DFT results

We ran one-shot HSE06 on r2SCAN+rVV10 orbitals and geometries on an unsupported (111) nanosheet comprising 6 cationic layers of orthorhombic Pca21-HfO₂ (polar axis c, 1×2 cell, with 2 × (OH⁻ added on the positive face and H⁺ added on the negative face), doped with 2 Y for Hf and 1 O vacancy per 90 Å² cell, dopants in the outermost cation layer at the polarization's negative face) (remark: not checked against measurements; sensitive to the arrangement of H; the k-mesh can miss a band edge) and found that its ionization energy at the positive polar face is 7.27 eV, its ionisation energy at the polarisation's negative face is 6.43 eV, its EA (positive polar face) is 1.89 eV, its electron affinity (EA) on the face with negative polarisation charge is 1.05 eV and its theoretical bandgap (counting any surface states) is 5.37 eV.